Calculated properties

At the EAM (force field) level, Cu₆NiPt (space group P4/mmm) (+1.5% (001) biaxial strain) shows an elastic strain energy of 2.220 meV per atom and an average in-plane stress (σxx + σyy)/2 (tensile > 0) of 1.929 GPa.
At the SevenNet-0 (machine-learned potential) level, Ti₂ZrHfSi₄ (space group Pm) (+2.4% (001) biaxial strain) shows an elastic strain energy of 11.79 meV per atom and an average in-plane stress (σxx + σyy)/2 (tensile > 0) of 4.734 GPa.
According to GGA-PBEsol, Heusler SnFe₂Ti (+0.5% (001) biaxial strain) has an elastic strain energy of 0.590 meV per atom and an average in-plane stress (σxx + σyy)/2 (tensile > 0) of 1.948 GPa.
At the GFN1-xTB (tight binding) level, SnGeSi4 (space group Cm) (+0.8% uniaxial strain along [100]) shows an elastic strain energy of 0.571 meV per atom and a uniaxial stress σ (positive in tension) of 0.874 GPa.
At the LDA level, ScY₃O₆ (space group R3) (+1% (101̄0) biaxial strain) shows an elastic strain energy of 1.921 meV per atom and an average in-plane stress (σxx + σyy)/2 (tensile > 0) of 2.334 GPa.
According to GFN1-xTB (tight binding), C (space group Fmmm) (uniaxially strained by +1% along [100]) has an elastic strain energy of 2.799 meV per atom and a uniaxial stress σ (positive in tension) of 10.43 GPa.
At the GGA-PBE level, alpha-CaAlF5 (space group C2/c) (+4.5% shear strain between [001] and [010]) shows an elastic strain energy of 4.640 meV per atom and a shear stress τ of 2.417 GPa.
According to GGA-PBEsol, AgMo (space group Cmmm) (-2.4% (100) biaxial strain) (remark: doubtful) has an elastic strain energy of 2.324 meV per atom.
According to SevenNet-l3i5 (machine-learned potential), Ga₂In₂SeTe₃ (space group Fmm2) (uniaxially strained by +4.5% along [010]) has an elastic strain energy of 4.748 meV per atom and a uniaxial stress σ (positive in tension) of 1.048 GPa.
According to LDA, spinel CdAl2O4 (space group Fd-3m) (+1.6% uniaxial strain along [001], other dimensions held) has an elastic strain energy of 1.980 meV per atom and a uniaxial stress σ (positive in tension) of 3.828 GPa.
At the SevenNet-l3i5 (machine-learned potential) level, Mo₃W (space group P2/m) (uniaxially strained by +2.4% along [001]) shows an elastic strain energy of 4.424 meV per atom and a uniaxial stress σ (positive in tension) of 3.756 GPa.
At the LDA level, α-GeTe (space group R3m) (-0.8% biaxial strain in the (11-20) plane) shows an elastic strain energy of 1.093 meV per atom and an average in-plane stress (σxx + σyy)/2 (tensile > 0) of -0.855 GPa.
According to CHGNet 0.3.0 (machine-learned potential), Ca3Hf3Cd2C2 (space group P-4m2) (+1.5% biaxial strain in the (001) plane) has an elastic strain energy of 4.126 meV per atom and an average in-plane stress (σxx + σyy)/2 (tensile > 0) of 1.813 GPa.
At the MACE-MPA-0 (machine-learned potential) level, ZnCdS₂ (space group P3m1) (+3% (101̄0) biaxial strain) shows an elastic strain energy of 12.36 meV per atom and an average in-plane stress (σxx + σyy)/2 (tensile > 0) of 2.799 GPa.
According to LDA, TiZrO₄ (space group Cm) (uniaxially strained by -0.8% along [010]) has an elastic strain energy of 0.451 meV per atom and a uniaxial stress σ (positive in tension) of -1.407 GPa.
At the PET-OMat-S (machine-learned potential) level, MgSnO3 (space group R32) (+2.4% uniaxial strain along [11-20], other dimensions held) shows an elastic strain energy of 5.202 meV per atom and a uniaxial stress σ (positive in tension) of 5.817 GPa.